With r²SCAN on r²SCAN+rVV10 geometries, we obtain for a freestanding (111)-oriented HfO2 thin film 6 cation layers thick, cut from the ferroelectric orthorhombic Pca2_1 phase (polar axis c, with 1 × (OH⁻ added on the positive face and H⁺ added on the negative face), doped with 1 Ti for Hf per 45 Å² cell, dopants in the outermost cation layer at the polarization's negative face) (remark: the same calculation in r2SCAN+rVV10 missed its lab check) a segregation energy from the film's middle (negative if favorable) of -0.290 eV per Ti.